Relaxed structures from a DFT study of the reaction O-SnMe3* + H2O → O-SnMe2(OH)* + CH4 (co-reactant's ligand exchange; following O-H* + SnMe4 → O-SnMe3* + CH4; the grafted Sn is bonded to one O of the surface) on hydroxylated rutile SnO2(110), with 4.7 terminal OH and 4.7 bridging OH per nm²

They can include metastable forms and reference structures, such as a clean host or a free molecule. Learned potentials proposed many of the starting structures, and made any amorphous part.

A slab (C3H34O109Sn49), relaxed in r2SCAN+rVV10 with the first 90 atoms held:
195
Lattice="11.7086 0 0 4.0184 10.9974 0 0 0 32.5" pbc="T T F"
H 0.828 0.143 6.003
H 3.453 1.976 6.006
H 6.062 3.806 6
H 8.692 5.643 6.003
H 11.317 7.475 6.007
H 13.927 9.304 6.001
O 2.922 1.295 6.444
O 5.537 3.125 6.444
O 8.164 4.962 6.444
O 10.786 6.794 6.445
O 13.402 8.622 6.445
O 4.319 10.459 6.444
H 6.565 1.755 6.693
H 9.187 3.588 6.692
H 11.807 5.422 6.694
H 2.718 7.256 6.695
H 5.341 9.089 6.694
H 7.963 10.921 6.693
O 7.095 1.01 7.107
O 9.716 2.843 7.107
O 12.337 4.676 7.109
O 3.249 6.51 7.108
O 5.871 8.343 7.108
O 8.492 10.176 7.108
O 9.669 0.12 8.24
O 12.29 1.953 8.241
O 3.202 3.786 8.242
O 5.824 5.618 8.24
O 8.445 7.452 8.241
O 11.066 9.284 8.242
Sn 2.659 1.777 8.392
Sn 5.279 3.61 8.392
Sn 7.901 5.443 8.391
Sn 10.522 7.275 8.392
Sn 13.143 9.109 8.392
Sn 4.056 10.942 8.392
Sn 8.5 1.793 8.464
Sn 11.122 3.626 8.466
Sn 2.034 5.459 8.466
Sn 4.655 7.292 8.465
Sn 7.277 9.125 8.466
Sn 9.898 10.958 8.466
O 4.719 1.633 8.638
O 7.339 3.466 8.635
O 9.961 5.299 8.638
O 12.582 7.132 8.638
O 3.494 8.965 8.635
O 6.116 10.798 8.637
O 7.262 0.776 9.745
O 9.883 2.609 9.745
O 12.504 4.442 9.746
O 3.417 6.274 9.746
O 6.038 8.107 9.745
O 8.659 9.94 9.746
O 11.658 0.071 10.449
O 5.192 3.738 10.449
O 7.813 5.57 10.449
O 2.571 1.904 10.45
O 10.434 7.403 10.45
O 13.056 9.236 10.45
Sn 1.314 0.911 11.747
O 5.114 1.058 11.712
Sn 3.936 2.744 11.747
O 7.735 2.891 11.712
Sn 6.556 4.577 11.747
O 10.356 4.724 11.713
Sn 9.178 6.41 11.747
O 12.977 6.557 11.713
Sn 11.799 8.243 11.747
O 3.89 8.39 11.713
Sn 14.42 10.076 11.748
O 6.511 10.223 11.714
Sn 7.173 0.904 11.802
Sn 9.794 2.737 11.802
Sn 12.415 4.57 11.802
Sn 3.328 6.403 11.802
Sn 5.949 8.236 11.802
Sn 8.57 10.069 11.802
O 9.226 0.759 11.857
O 11.847 2.592 11.857
O 2.76 4.425 11.858
O 5.381 6.258 11.858
O 8.002 8.091 11.858
O 10.623 9.924 11.857
O 2.657 1.782 13.054
O 5.278 3.615 13.054
O 7.899 5.448 13.054
O 10.52 7.28 13.054
O 13.141 9.114 13.054
O 4.054 10.947 13.054
O 7.124 0.968 13.849
O 9.744 2.805 13.845
O 12.366 4.642 13.847
O 3.278 6.473 13.846
O 5.906 8.305 13.847
O 8.525 10.137 13.851
O 12.269 1.999 15.049
O 3.174 3.828 15.047
O 8.418 7.494 15.05
Sn 11.699 0.021 15.104
O 9.644 0.165 15.056
Sn 2.612 1.848 15.106
Sn 5.225 3.682 15.106
Sn 11.089 3.678 15.149
Sn 7.848 5.514 15.094
O 5.792 5.661 15.054
Sn 4.621 7.347 15.148
Sn 10.472 7.348 15.095
Sn 13.096 9.183 15.096
O 11.043 9.327 15.051
Sn 5.846 0.009 15.161
O 4.668 1.696 15.192
Sn 8.461 1.844 15.154
O 7.282 3.528 15.179
O 9.91 5.362 15.183
Sn 13.71 5.51 15.152
O 12.532 7.195 15.188
O 3.445 9.032 15.181
Sn 7.248 9.178 15.159
O 6.068 10.862 15.189
O 9.834 2.683 16.438
O 3.36 6.356 16.449
O 5.972 8.199 16.446
O 7.199 0.859 16.458
O 12.457 4.516 16.454
O 8.603 10.028 16.465
O 7.759 5.624 17.141
O 10.392 7.469 17.147
O 11.637 0.142 17.163
O 2.538 1.963 17.172
O 5.123 3.789 17.172
O 13.027 9.292 17.151
O 7.682 2.96 18.213
O 10.306 4.789 18.248
O 12.927 6.616 18.296
O 3.842 8.458 18.259
O 6.48 10.294 18.331
O 5.056 1.102 18.363
Sn 6.517 4.62 18.424
Sn 9.139 6.451 18.415
Sn 11.769 8.291 18.416
Sn 14.395 10.133 18.425
Sn 1.297 0.969 18.464
Sn 7.128 0.986 18.522
Sn 3.892 2.779 18.478
Sn 9.733 2.814 18.485
Sn 12.365 4.634 18.509
Sn 3.28 6.484 18.502
Sn 5.901 8.306 18.498
Sn 8.535 10.116 18.535
O 9.213 0.801 18.633
O 7.956 8.095 18.57
O 10.629 9.972 18.63
O 11.799 2.63 18.654
O 2.739 4.488 18.688
O 5.351 6.294 18.654
O 2.613 1.845 19.819
O 5.329 3.562 19.815
O 7.925 5.406 19.781
O 10.541 7.255 19.783
O 13.161 9.086 19.804
O 4.091 10.888 19.802
H 5.876 2.821 20.224
H 8.458 4.657 20.186
H 11.06 6.508 20.198
H 13.708 8.34 20.201
H 4.625 10.132 20.193
O 7.004 1.562 20.449
O 9.45 3.276 20.439
O 3.064 7.036 20.448
O 12.033 5.056 20.465
O 5.644 8.76 20.461
O 8.459 10.118 20.525
H 8.81 2.635 20.796
H 11.382 4.425 20.811
H 7.705 9.577 20.802
H 5.08 8.085 20.868
H 2.649 6.337 20.969
H 6.906 0.782 21.051
H 11.498 9.703 21.42
H 9.972 9.99 21.406
H 11.438 2.096 21.454
H 3.734 4.498 21.469
O 10.819 10.244 21.839
Sn 2.429 2.146 21.87
C 2.999 4.179 22.206
H 2.101 4.793 22.155
C 12.073 1.784 22.281
H 11.903 0.729 22.484
H 4.761 0.89 22.481
C 3.762 0.844 22.907
H 7.43 10.813 22.884
H 11.812 2.368 23.165
H 3.446 4.248 23.199
H 3.792 1.195 23.941

A slab (C3H34O109Sn49), relaxed in r2SCAN+rVV10 with the first 90 atoms held:
195
Lattice="11.7086 0 0 4.0184 10.9974 0 0 0 32.5" pbc="T T F"
H 0.828 0.143 6.003
H 3.453 1.976 6.006
H 6.062 3.806 6
H 8.692 5.643 6.003
H 11.317 7.475 6.007
H 13.927 9.304 6.001
O 2.922 1.295 6.444
O 5.537 3.125 6.444
O 8.164 4.962 6.444
O 10.786 6.794 6.445
O 13.402 8.622 6.445
O 4.319 10.459 6.444
H 6.565 1.755 6.693
H 9.187 3.588 6.692
H 11.807 5.422 6.694
H 2.718 7.256 6.695
H 5.341 9.089 6.694
H 7.963 10.921 6.693
O 7.095 1.01 7.107
O 9.716 2.843 7.107
O 12.337 4.676 7.109
O 3.249 6.51 7.108
O 5.871 8.343 7.108
O 8.492 10.176 7.108
O 9.669 0.12 8.24
O 12.29 1.953 8.241
O 3.202 3.786 8.242
O 5.824 5.618 8.24
O 8.445 7.452 8.241
O 11.066 9.284 8.242
Sn 2.659 1.777 8.392
Sn 5.279 3.61 8.392
Sn 7.901 5.443 8.391
Sn 10.522 7.275 8.392
Sn 13.143 9.109 8.392
Sn 4.056 10.942 8.392
Sn 8.5 1.793 8.464
Sn 11.122 3.626 8.466
Sn 2.034 5.459 8.466
Sn 4.655 7.292 8.465
Sn 7.277 9.125 8.466
Sn 9.898 10.958 8.466
O 4.719 1.633 8.638
O 7.339 3.466 8.635
O 9.961 5.299 8.638
O 12.582 7.132 8.638
O 3.494 8.965 8.635
O 6.116 10.798 8.637
O 7.262 0.776 9.745
O 9.883 2.609 9.745
O 12.504 4.442 9.746
O 3.417 6.274 9.746
O 6.038 8.107 9.745
O 8.659 9.94 9.746
O 11.658 0.071 10.449
O 5.192 3.738 10.449
O 7.813 5.57 10.449
O 2.571 1.904 10.45
O 10.434 7.403 10.45
O 13.056 9.236 10.45
Sn 1.314 0.911 11.747
O 5.114 1.058 11.712
Sn 3.936 2.744 11.747
O 7.735 2.891 11.712
Sn 6.556 4.577 11.747
O 10.356 4.724 11.713
Sn 9.178 6.41 11.747
O 12.977 6.557 11.713
Sn 11.799 8.243 11.747
O 3.89 8.39 11.713
Sn 14.42 10.076 11.748
O 6.511 10.223 11.714
Sn 7.173 0.904 11.802
Sn 9.794 2.737 11.802
Sn 12.415 4.57 11.802
Sn 3.328 6.403 11.802
Sn 5.949 8.236 11.802
Sn 8.57 10.069 11.802
O 9.226 0.759 11.857
O 11.847 2.592 11.857
O 2.76 4.425 11.858
O 5.381 6.258 11.858
O 8.002 8.091 11.858
O 10.623 9.924 11.857
O 2.657 1.782 13.054
O 5.278 3.615 13.054
O 7.899 5.448 13.054
O 10.52 7.28 13.054
O 13.141 9.114 13.054
O 4.054 10.947 13.054
O 7.126 0.968 13.848
O 9.744 2.804 13.845
O 12.367 4.643 13.846
O 3.278 6.474 13.846
O 5.905 8.305 13.847
O 8.524 10.136 13.85
O 12.268 1.997 15.049
O 3.173 3.828 15.045
O 8.418 7.495 15.047
Sn 11.699 0.02 15.105
O 9.645 0.166 15.056
Sn 2.612 1.848 15.106
Sn 5.225 3.682 15.106
Sn 11.089 3.677 15.145
Sn 7.849 5.514 15.094
O 5.793 5.662 15.052
Sn 4.622 7.346 15.148
Sn 10.472 7.349 15.096
Sn 13.096 9.184 15.097
O 11.043 9.327 15.051
Sn 5.846 0.009 15.158
O 4.668 1.696 15.189
Sn 8.461 1.845 15.156
O 7.283 3.529 15.176
O 9.91 5.362 15.184
Sn 13.71 5.511 15.154
O 12.532 7.196 15.187
O 3.445 9.033 15.184
Sn 7.246 9.177 15.16
O 6.067 10.862 15.189
O 9.836 2.687 16.439
O 12.455 4.512 16.449
O 7.2 0.855 16.455
O 3.362 6.36 16.45
O 5.969 8.2 16.45
O 8.603 10.028 16.462
O 7.762 5.627 17.141
O 10.387 7.471 17.148
O 11.637 0.137 17.169
O 2.538 1.959 17.171
O 5.121 3.79 17.166
O 13.031 9.296 17.152
O 7.679 2.958 18.194
O 10.315 4.794 18.271
O 12.923 6.616 18.265
O 3.842 8.457 18.291
O 6.478 10.29 18.333
O 5.057 1.101 18.353
Sn 6.517 4.62 18.419
Sn 9.139 6.452 18.421
Sn 11.771 8.292 18.411
Sn 14.393 10.134 18.436
Sn 1.296 0.968 18.464
Sn 7.128 0.987 18.518
Sn 3.893 2.776 18.478
Sn 9.729 2.819 18.488
Sn 12.371 4.634 18.502
Sn 3.276 6.479 18.505
Sn 5.903 8.304 18.505
Sn 8.536 10.117 18.529
O 9.213 0.802 18.635
O 7.96 8.098 18.575
O 10.631 9.974 18.63
O 11.797 2.634 18.661
O 2.741 4.479 18.665
O 5.347 6.296 18.661
O 2.61 1.832 19.818
O 5.333 3.561 19.798
O 7.922 5.405 19.777
O 10.547 7.26 19.786
O 13.162 9.08 19.805
O 4.089 10.901 19.82
H 5.88 2.822 20.212
H 8.455 4.646 20.179
H 11.075 6.522 20.201
H 13.705 8.328 20.196
H 4.618 10.145 20.212
O 7.001 1.575 20.443
O 9.397 3.279 20.43
O 12.14 5.11 20.464
O 2.979 6.95 20.46
O 5.667 8.758 20.471
O 8.465 10.146 20.518
H 8.743 2.638 20.764
H 2.37 6.305 20.849
H 7.718 9.602 20.807
H 11.576 4.458 20.902
H 5.156 8.064 20.911
H 6.885 0.807 21.059
H 11.435 2.302 21.29
H 9.924 10.055 21.415
H 3.51 4.512 21.512
H 11.44 9.736 21.511
Sn 2.397 2.053 21.877
O 10.757 10.305 21.882
C 12.004 2.259 22.215
C 3.548 3.795 22.327
H 4.587 3.527 22.512
H 6.543 10.422 22.527
H 4.124 0.153 22.822
H 11.665 1.393 22.784
H 11.814 3.161 22.798
C 3.051 0.301 22.904
H 3.125 4.246 23.226
H 2.776 0.451 23.951

A slab (C3H34O109Sn49), relaxed in r2SCAN+rVV10 with the first 90 atoms held:
195
Lattice="11.7086 0 0 4.0184 10.9974 0 0 0 32.5" pbc="T T F"
H 0.828 0.143 6.003
H 3.453 1.976 6.006
H 6.062 3.806 6
H 8.692 5.643 6.003
H 11.317 7.475 6.007
H 13.927 9.304 6.001
O 2.922 1.295 6.444
O 5.537 3.125 6.444
O 8.164 4.962 6.444
O 10.786 6.794 6.445
O 13.402 8.622 6.445
O 4.319 10.459 6.444
H 6.565 1.755 6.693
H 9.187 3.588 6.692
H 11.807 5.422 6.694
H 2.718 7.256 6.695
H 5.341 9.089 6.694
H 7.963 10.921 6.693
O 7.095 1.01 7.107
O 9.716 2.843 7.107
O 12.337 4.676 7.109
O 3.249 6.51 7.108
O 5.871 8.343 7.108
O 8.492 10.176 7.108
O 9.669 0.12 8.24
O 12.29 1.953 8.241
O 3.202 3.786 8.242
O 5.824 5.618 8.24
O 8.445 7.452 8.241
O 11.066 9.284 8.242
Sn 2.659 1.777 8.392
Sn 5.279 3.61 8.392
Sn 7.901 5.443 8.391
Sn 10.522 7.275 8.392
Sn 13.143 9.109 8.392
Sn 4.056 10.942 8.392
Sn 8.5 1.793 8.464
Sn 11.122 3.626 8.466
Sn 2.034 5.459 8.466
Sn 4.655 7.292 8.465
Sn 7.277 9.125 8.466
Sn 9.898 10.958 8.466
O 4.719 1.633 8.638
O 7.339 3.466 8.635
O 9.961 5.299 8.638
O 12.582 7.132 8.638
O 3.494 8.965 8.635
O 6.116 10.798 8.637
O 7.262 0.776 9.745
O 9.883 2.609 9.745
O 12.504 4.442 9.746
O 3.417 6.274 9.746
O 6.038 8.107 9.745
O 8.659 9.94 9.746
O 11.658 0.071 10.449
O 5.192 3.738 10.449
O 7.813 5.57 10.449
O 2.571 1.904 10.45
O 10.434 7.403 10.45
O 13.056 9.236 10.45
Sn 1.314 0.911 11.747
O 5.114 1.058 11.712
Sn 3.936 2.744 11.747
O 7.735 2.891 11.712
Sn 6.556 4.577 11.747
O 10.356 4.724 11.713
Sn 9.178 6.41 11.747
O 12.977 6.557 11.713
Sn 11.799 8.243 11.747
O 3.89 8.39 11.713
Sn 14.42 10.076 11.748
O 6.511 10.223 11.714
Sn 7.173 0.904 11.802
Sn 9.794 2.737 11.802
Sn 12.415 4.57 11.802
Sn 3.328 6.403 11.802
Sn 5.949 8.236 11.802
Sn 8.57 10.069 11.802
O 9.226 0.759 11.857
O 11.847 2.592 11.857
O 2.76 4.425 11.858
O 5.381 6.258 11.858
O 8.002 8.091 11.858
O 10.623 9.924 11.857
O 2.657 1.782 13.054
O 5.278 3.615 13.054
O 7.899 5.448 13.054
O 10.52 7.28 13.054
O 13.141 9.114 13.054
O 4.054 10.947 13.054
O 7.121 0.969 13.846
O 9.745 2.809 13.844
O 12.365 4.643 13.847
O 3.281 6.475 13.848
O 5.902 8.302 13.849
O 8.525 10.138 13.849
O 12.266 2.001 15.047
O 3.172 3.827 15.042
O 8.421 7.494 15.048
O 11.041 9.328 15.049
Sn 11.699 0.021 15.103
O 9.645 0.166 15.05
Sn 2.61 1.849 15.107
Sn 8.463 1.845 15.142
Sn 5.224 3.681 15.107
Sn 11.089 3.68 15.15
Sn 7.848 5.517 15.094
Sn 13.711 5.511 15.148
O 5.792 5.661 15.055
Sn 10.473 7.349 15.098
Sn 13.096 9.183 15.097
Sn 5.844 0.009 15.164
O 4.666 1.695 15.185
O 7.283 3.531 15.188
O 9.909 5.362 15.183
O 12.532 7.195 15.189
Sn 4.62 7.346 15.163
O 3.447 9.033 15.179
Sn 7.247 9.177 15.152
O 6.066 10.863 15.192
O 7.209 0.865 16.447
O 9.826 2.687 16.438
O 12.455 4.522 16.453
O 3.354 6.346 16.456
O 5.992 8.19 16.45
O 8.599 10.018 16.46
O 7.763 5.632 17.146
O 13.024 9.294 17.147
O 11.63 0.15 17.162
O 2.525 1.974 17.171
O 5.117 3.791 17.167
O 10.397 7.46 17.153
O 3.84 8.456 18.202
O 5.057 1.119 18.282
O 7.683 2.952 18.272
O 10.301 4.789 18.256
O 12.924 6.608 18.334
O 6.483 10.287 18.333
Sn 6.513 4.62 18.417
Sn 9.136 6.46 18.42
Sn 11.774 8.294 18.427
Sn 14.397 10.127 18.424
Sn 1.296 0.961 18.462
Sn 7.126 0.971 18.504
Sn 3.884 2.776 18.484
Sn 9.737 2.81 18.484
Sn 12.363 4.629 18.504
Sn 3.284 6.484 18.516
Sn 5.9 8.306 18.504
Sn 8.535 10.142 18.531
O 11.801 2.63 18.646
O 5.357 6.291 18.626
O 10.63 9.964 18.575
O 9.208 0.804 18.655
O 2.727 4.482 18.713
O 7.97 8.123 18.656
O 2.626 1.786 19.816
O 5.323 3.571 19.798
O 7.918 5.411 19.782
O 10.529 7.264 19.792
O 13.181 9.08 19.787
O 4.092 10.888 19.809
H 5.854 2.819 20.201
H 8.443 4.669 20.195
H 11.037 6.515 20.207
H 13.733 8.346 20.198
H 4.616 10.107 20.183
O 9.506 3.306 20.446
O 3.145 7.088 20.439
O 5.519 8.704 20.443
O 6.847 1.408 20.46
O 11.949 5.009 20.477
O 8.593 10.456 20.504
H 4.838 8.065 20.727
H 6.258 0.718 20.812
H 11.259 4.378 20.751
H 9.019 2.616 20.918
H 8.327 9.662 20.98
H 2.87 6.416 21.102
H 11.694 2.323 21.357
H 13.076 5.199 21.691
Sn 2.556 1.619 21.899
H 4.174 3.803 22.097
H 6.323 9.887 22.085
C 12.266 2.29 22.281
O 2.123 5.379 22.307
H 5.125 2.318 22.399
C 4.178 2.828 22.573
H 12.269 3.272 22.749
C 6.687 10.659 22.761
H 11.798 1.565 22.949
H 13.475 5.954 22.989
H 7.715 10.452 23.052
H 4.036 2.958 23.647
H 6.055 10.684 23.651

A slab (C3H34O109Sn49), relaxed in r2SCAN+rVV10 with the first 90 atoms held:
195
Lattice="11.7086 0 0 4.0184 10.9974 0 0 0 32.5" pbc="T T F"
H 0.828 0.143 6.003
H 3.453 1.976 6.006
H 6.062 3.806 6
H 8.692 5.643 6.003
H 11.317 7.475 6.007
H 13.927 9.304 6.001
O 2.922 1.295 6.444
O 5.537 3.125 6.444
O 8.164 4.962 6.444
O 10.786 6.794 6.445
O 13.402 8.622 6.445
O 4.319 10.459 6.444
H 6.565 1.755 6.693
H 9.187 3.588 6.692
H 11.807 5.422 6.694
H 2.718 7.256 6.695
H 5.341 9.089 6.694
H 7.963 10.921 6.693
O 7.095 1.01 7.107
O 9.716 2.843 7.107
O 12.337 4.676 7.109
O 3.249 6.51 7.108
O 5.871 8.343 7.108
O 8.492 10.176 7.108
O 9.669 0.12 8.24
O 12.29 1.953 8.241
O 3.202 3.786 8.242
O 5.824 5.618 8.24
O 8.445 7.452 8.241
O 11.066 9.284 8.242
Sn 2.659 1.777 8.392
Sn 5.279 3.61 8.392
Sn 7.901 5.443 8.391
Sn 10.522 7.275 8.392
Sn 13.143 9.109 8.392
Sn 4.056 10.942 8.392
Sn 8.5 1.793 8.464
Sn 11.122 3.626 8.466
Sn 2.034 5.459 8.466
Sn 4.655 7.292 8.465
Sn 7.277 9.125 8.466
Sn 9.898 10.958 8.466
O 4.719 1.633 8.638
O 7.339 3.466 8.635
O 9.961 5.299 8.638
O 12.582 7.132 8.638
O 3.494 8.965 8.635
O 6.116 10.798 8.637
O 7.262 0.776 9.745
O 9.883 2.609 9.745
O 12.504 4.442 9.746
O 3.417 6.274 9.746
O 6.038 8.107 9.745
O 8.659 9.94 9.746
O 11.658 0.071 10.449
O 5.192 3.738 10.449
O 7.813 5.57 10.449
O 2.571 1.904 10.45
O 10.434 7.403 10.45
O 13.056 9.236 10.45
Sn 1.314 0.911 11.747
O 5.114 1.058 11.712
Sn 3.936 2.744 11.747
O 7.735 2.891 11.712
Sn 6.556 4.577 11.747
O 10.356 4.724 11.713
Sn 9.178 6.41 11.747
O 12.977 6.557 11.713
Sn 11.799 8.243 11.747
O 3.89 8.39 11.713
Sn 14.42 10.076 11.748
O 6.511 10.223 11.714
Sn 7.173 0.904 11.802
Sn 9.794 2.737 11.802
Sn 12.415 4.57 11.802
Sn 3.328 6.403 11.802
Sn 5.949 8.236 11.802
Sn 8.57 10.069 11.802
O 9.226 0.759 11.857
O 11.847 2.592 11.857
O 2.76 4.425 11.858
O 5.381 6.258 11.858
O 8.002 8.091 11.858
O 10.623 9.924 11.857
O 2.657 1.782 13.054
O 5.278 3.615 13.054
O 7.899 5.448 13.054
O 10.52 7.28 13.054
O 13.141 9.114 13.054
O 4.054 10.947 13.054
O 7.125 0.968 13.848
O 9.744 2.805 13.845
O 12.367 4.642 13.847
O 3.278 6.474 13.846
O 5.906 8.305 13.847
O 8.525 10.136 13.85
O 12.269 1.998 15.049
O 3.174 3.828 15.046
O 8.418 7.494 15.048
Sn 11.699 0.021 15.105
O 9.644 0.165 15.056
Sn 2.612 1.848 15.107
Sn 5.225 3.682 15.107
Sn 11.089 3.678 15.148
Sn 7.848 5.514 15.095
O 5.792 5.661 15.053
Sn 4.621 7.346 15.148
Sn 10.472 7.348 15.096
Sn 13.096 9.183 15.096
O 11.043 9.327 15.051
Sn 5.846 0.009 15.16
O 4.668 1.696 15.19
Sn 8.461 1.844 15.155
O 7.282 3.528 15.177
O 9.91 5.362 15.183
Sn 13.71 5.51 15.153
O 12.532 7.195 15.187
O 3.445 9.032 15.181
Sn 7.247 9.177 15.16
O 6.068 10.862 15.188
O 9.835 2.684 16.438
O 3.361 6.357 16.448
O 5.971 8.199 16.447
O 7.199 0.857 16.457
O 12.457 4.514 16.453
O 8.603 10.028 16.464
O 7.761 5.623 17.141
O 10.391 7.469 17.148
O 11.637 0.141 17.165
O 2.538 1.962 17.172
O 5.123 3.789 17.17
O 13.028 9.293 17.151
O 7.681 2.959 18.206
O 10.31 4.791 18.258
O 12.925 6.615 18.286
O 3.842 8.458 18.269
O 6.48 10.292 18.331
O 5.056 1.101 18.36
Sn 6.517 4.62 18.423
Sn 9.139 6.45 18.417
Sn 11.77 8.291 18.415
Sn 14.394 10.133 18.428
Sn 1.297 0.968 18.465
Sn 7.128 0.986 18.521
Sn 3.893 2.777 18.479
Sn 9.731 2.816 18.486
Sn 12.368 4.633 18.509
Sn 3.278 6.483 18.502
Sn 5.902 8.305 18.501
Sn 8.536 10.115 18.533
O 9.214 0.801 18.634
O 7.958 8.095 18.571
O 10.63 9.972 18.63
O 11.797 2.631 18.656
O 2.741 4.486 18.679
O 5.349 6.294 18.657
O 2.609 1.844 19.82
O 5.331 3.561 19.81
O 7.924 5.405 19.78
O 10.545 7.256 19.785
O 13.161 9.084 19.803
O 4.09 10.889 19.807
H 5.879 2.82 20.222
H 8.458 4.652 20.183
H 11.068 6.514 20.2
H 13.708 8.336 20.198
H 4.623 10.134 20.199
O 7.003 1.567 20.447
O 9.429 3.281 20.434
O 12.075 5.065 20.469
O 3.034 7.012 20.451
O 5.654 8.761 20.465
O 8.462 10.125 20.522
H 8.786 2.639 20.786
H 11.439 4.435 20.84
H 7.705 9.592 20.806
H 2.554 6.326 20.933
H 5.108 8.08 20.885
H 6.895 0.793 21.055
H 11.406 2.211 21.375
H 3.683 4.489 21.381
H 9.952 10.012 21.411
H 11.476 9.721 21.45
Sn 2.389 2.146 21.869
O 10.794 10.268 21.855
C 12.006 1.918 22.234
C 3.117 4.124 22.234
H 2.266 4.774 22.433
H 11.783 0.881 22.479
H 4.575 0.679 22.583
H 7.13 10.705 22.829
C 3.545 0.7 22.93
H 11.743 2.554 23.082
H 3.777 4.099 23.102
H 3.519 0.998 23.981

A slab (C3H32O108Sn49), relaxed in r2SCAN+rVV10 with the first 90 atoms held:
192
Lattice="11.7086 0 0 4.0184 10.9974 0 0 0 32.5" pbc="T T F"
H 0.828 0.143 6.003
H 3.453 1.976 6.006
H 6.062 3.806 6
H 8.692 5.643 6.003
H 11.317 7.475 6.007
H 13.927 9.304 6.001
O 2.922 1.295 6.444
O 5.537 3.125 6.444
O 8.164 4.962 6.444
O 10.786 6.794 6.445
O 13.402 8.622 6.445
O 4.319 10.459 6.444
H 6.565 1.755 6.693
H 9.187 3.588 6.692
H 11.807 5.422 6.694
H 2.718 7.256 6.695
H 5.341 9.089 6.694
H 7.963 10.921 6.693
O 7.095 1.01 7.107
O 9.716 2.843 7.107
O 12.337 4.676 7.109
O 3.249 6.51 7.108
O 5.871 8.343 7.108
O 8.492 10.176 7.108
O 9.669 0.12 8.24
O 12.29 1.953 8.241
O 3.202 3.786 8.242
O 5.824 5.618 8.24
O 8.445 7.452 8.241
O 11.066 9.284 8.242
Sn 2.659 1.777 8.392
Sn 5.279 3.61 8.392
Sn 7.901 5.443 8.391
Sn 10.522 7.275 8.392
Sn 13.143 9.109 8.392
Sn 4.056 10.942 8.392
Sn 8.5 1.793 8.464
Sn 11.122 3.626 8.466
Sn 2.034 5.459 8.466
Sn 4.655 7.292 8.465
Sn 7.277 9.125 8.466
Sn 9.898 10.958 8.466
O 4.719 1.633 8.638
O 7.339 3.466 8.635
O 9.961 5.299 8.638
O 12.582 7.132 8.638
O 3.494 8.965 8.635
O 6.116 10.798 8.637
O 7.262 0.776 9.745
O 9.883 2.609 9.745
O 12.504 4.442 9.746
O 3.417 6.274 9.746
O 6.038 8.107 9.745
O 8.659 9.94 9.746
O 11.658 0.071 10.449
O 5.192 3.738 10.449
O 7.813 5.57 10.449
O 2.571 1.904 10.45
O 10.434 7.403 10.45
O 13.056 9.236 10.45
Sn 1.314 0.911 11.747
O 5.114 1.058 11.712
Sn 3.936 2.744 11.747
O 7.735 2.891 11.712
Sn 6.556 4.577 11.747
O 10.356 4.724 11.713
Sn 9.178 6.41 11.747
O 12.977 6.557 11.713
Sn 11.799 8.243 11.747
O 3.89 8.39 11.713
Sn 14.42 10.076 11.748
O 6.511 10.223 11.714
Sn 7.173 0.904 11.802
Sn 9.794 2.737 11.802
Sn 12.415 4.57 11.802
Sn 3.328 6.403 11.802
Sn 5.949 8.236 11.802
Sn 8.57 10.069 11.802
O 9.226 0.759 11.857
O 11.847 2.592 11.857
O 2.76 4.425 11.858
O 5.381 6.258 11.858
O 8.002 8.091 11.858
O 10.623 9.924 11.857
O 2.657 1.782 13.054
O 5.278 3.615 13.054
O 7.899 5.448 13.054
O 10.52 7.28 13.054
O 13.141 9.114 13.054
O 4.054 10.947 13.054
O 9.743 2.798 13.846
O 12.368 4.636 13.845
O 3.284 6.47 13.846
O 5.91 8.301 13.849
O 7.125 0.965 13.851
O 8.53 10.135 13.854
Sn 11.701 0.018 15.101
O 9.647 0.165 15.062
Sn 2.611 1.845 15.102
O 12.266 1.997 15.054
Sn 5.229 3.676 15.104
Sn 11.085 3.675 15.145
O 3.175 3.825 15.056
Sn 7.852 5.516 15.092
Sn 13.709 5.508 15.147
O 5.795 5.659 15.066
Sn 10.473 7.345 15.097
O 8.419 7.496 15.052
Sn 13.098 9.181 15.095
O 11.042 9.324 15.061
Sn 5.849 0.008 15.174
O 4.666 1.693 15.187
Sn 8.46 1.841 15.162
O 7.286 3.532 15.184
O 9.91 5.36 15.173
O 12.533 7.192 15.179
Sn 4.627 7.347 15.15
O 3.449 9.029 15.175
Sn 7.249 9.18 15.161
O 6.067 10.861 15.18
O 9.819 2.708 16.445
O 12.446 4.518 16.447
O 3.364 6.354 16.442
O 7.193 0.876 16.466
O 5.979 8.202 16.458
O 8.584 10.042 16.473
O 7.78 5.627 17.145
O 10.392 7.437 17.149
O 13.045 9.276 17.142
O 11.655 0.121 17.161
O 2.537 1.942 17.167
O 5.141 3.764 17.168
O 7.659 2.943 18.284
O 10.308 4.786 18.302
O 12.926 6.613 18.275
O 3.843 8.449 18.277
O 5.071 1.131 18.388
Sn 6.527 4.622 18.4
Sn 9.143 6.453 18.439
Sn 11.772 8.287 18.405
Sn 14.399 10.128 18.422
O 6.487 10.288 18.367
Sn 1.292 0.96 18.461
Sn 7.141 0.957 18.549
Sn 3.882 2.771 18.463
Sn 9.729 2.809 18.498
Sn 12.367 4.631 18.5
Sn 3.277 6.478 18.486
Sn 5.907 8.307 18.519
O 10.625 9.945 18.513
Sn 8.546 10.132 18.548
O 9.238 0.804 18.575
O 2.731 4.471 18.639
O 5.357 6.298 18.644
O 7.968 8.107 18.645
O 11.799 2.63 18.656
O 2.598 1.831 19.817
O 5.261 3.668 19.795
O 7.914 5.395 19.788
O 10.552 7.256 19.791
O 13.171 9.083 19.78
O 4.09 10.893 19.817
H 8.433 4.632 20.19
H 11.084 6.525 20.208
H 13.695 8.358 20.209
H 4.612 10.124 20.202
H 4.877 4.268 20.448
O 7.176 1.14 20.521
O 9.414 3.246 20.451
O 12.166 5.108 20.468
O 3.041 6.85 20.468
O 5.577 8.716 20.479
O 8.624 10.328 20.521
H 8.828 2.566 20.826
H 2.361 6.249 20.809
H 4.983 8.043 20.844
H 6.499 0.557 20.894
H 11.609 4.456 20.914
H 8.239 9.552 20.942
H 11.449 2.372 21.31
Sn 2.376 1.866 21.874
H 3.42 4.38 21.919
C 12.019 2.28 22.231
H 6.427 10.182 22.199
H 4.716 3.191 22.303
C 3.673 3.465 22.459
H 11.603 1.448 22.8
H 11.917 3.197 22.814
C 6.837 10.993 22.8
H 7.907 10.857 22.923
H 3.517 3.652 23.522
H 2.323 0.011 23.773
